Computed values

When gaseous MoO(OEt)⁺ (triplet, cation of: ethoxooxomolybdenum) is calculated with ωB97M-V//ωB97X-D3(BJ) (remark: the singlet is spin-contaminated, so the true gap is probably about twice this), the ΔE_elec(singlet − triplet) is 0.32 eV.
When gaseous NiCp⁻ (triplet, anion of: (cyclopentadienyl)nickel) is calculated with PBE0-D3(BJ)//ωB97X-D3(BJ) (remark: the singlet is spin-contaminated, so the true gap is probably about twice this; a ground state's spin is unsure), the ΔE_elec(singlet − triplet) is 0.12 eV.
When gaseous Rh(CO)⁺ (triplet, cation of: carbonylrhodium) is calculated with B2GP-PLYP-D3(BJ)//ωB97X-D3(BJ) (remark: the singlet is spin-contaminated, so the true gap is probably about twice this), the ΔE_elec(singlet − triplet) is 0.32 eV.
When gaseous Ru(iPrCp)⁻ (triplet, anion of: (isopropylcyclopentadienyl)ruthenium) is calculated with B2GP-PLYP-D3(BJ)//ωB97X-D3(BJ) (remark: the singlet is spin-contaminated, so the true gap is probably about twice this; a ground state's spin is unsure), the ΔE_elec(singlet − triplet) is 0.26 eV.
We ran ωB97M-V//ωB97X-D3(BJ) on gaseous NbMe2⁺ (triplet, cation of: dimethylniobium) (remark: the singlet is spin-contaminated, so the true gap is probably about twice this) and found that its ΔE_elec(singlet − triplet) is 0.26 eV.
When gaseous TiEt⁺ (triplet, rearranged, cation of: ethyltitanium) is calculated with ωB97M-V//ωB97X-D3(BJ) (remark: the singlet is spin-contaminated, so the true gap is probably about twice this), the ΔE_elec(singlet − triplet) is 0.43 eV.
We ran B2GP-PLYP-D3(BJ)//ωB97X-D3(BJ) on gaseous IrCp(OH2) (name: aqua(cyclopentadienyl)iridium) (remark: a ground state's spin is unsure) and found that its ΔE_elec(singlet − triplet) is -0.04 eV.
When gaseous CoCp(CO) (name: carbonyl(cyclopentadienyl)cobalt) is calculated with PBE0-D3(BJ)//ωB97X-D3(BJ) (remark: the singlet is spin-contaminated, so the true gap is probably about twice this), the ΔE_elec(singlet − triplet) is 0.53 eV.
When gaseous MoMeCl2⁺ (triplet, cation of: dichloro(methyl)molybdenum) is calculated with PBE0-D3(BJ)//ωB97X-D3(BJ) (remark: the singlet is spin-contaminated, so the true gap is probably about twice this), the ΔE_elec(singlet − triplet) is 0.34 eV.
When gaseous IrI4⁻ (triplet, anion of: iridium tetraiodide) is calculated with PBE0-D3(BJ)//ωB97X-D3(BJ) (remark: a ground state's spin is unsure), the ΔE_elec(singlet − triplet) is 0.22 eV.
When gaseous MoF2Cl⁺ (triplet, cation of: chlorodifluoromolybdenum) is calculated with B2GP-PLYP-D3(BJ)//ωB97X-D3(BJ) (remark: the singlet is spin-contaminated, so the true gap is probably about twice this), the ΔE_elec(singlet − triplet) is 0.30 eV.
When gaseous Rh(OMe)2⁻ (triplet, rearranged, anion of: dimethoxorhodium) is calculated with r2SCAN-D4//ωB97X-D3(BJ), the ΔE_elec(singlet − triplet) is 0.35 eV.
We ran r2SCAN-D4//ωB97X-D3(BJ) on gaseous SOCl⁻ (triplet, anion of: chlorooxosulfur) (remark: a ground state's spin is unsure) and found that its ΔE_elec(singlet − triplet) is 0.15 eV.
We ran r2SCAN-D4//ωB97X-D3(BJ) on gaseous WF(NH2) (name: amidofluorotungsten) (remark: the singlet is spin-contaminated, so the true gap is probably about twice this; a ground state's spin is unsure) and found that its ΔE_elec(singlet − triplet) is -0.10 eV.
When gaseous RuO2I⁺ (triplet, cation of: iododioxoruthenium) is calculated with r2SCAN-D4//ωB97X-D3(BJ) (remark: the singlet is spin-contaminated, so the true gap is probably about twice this; a ground state's spin is unsure), the ΔE_elec(singlet − triplet) is 0.01 eV.
When gaseous BH2⁻ (triplet, anion of: boron dihydride) is calculated with r2SCAN-D4//ωB97X-D3(BJ) (remark: a ground state's spin is unsure), the ΔE_elec(singlet − triplet) is 0.18 eV.